1. orthorhombic PtScMg [Pnma, no. 62], (001) facet, 8.3-Å-thick slab: DFT-HSE06 density of states N(E) averaged over approximately EF ± 0.2 eV 0.452 states/eV per atom
2. orthorhombic GaIn₂Rh₂La₃ [Amm2, no. 38]: vdW-DF3-opt1 density of states N(E) averaged over approximately EF ± 0.4 eV 0.741 states/eV per atom, mixing energy relative to La₃Rh₂In₃ and La₃Rh₂Ga₃ in the P-62m structure 0.568 meV/atom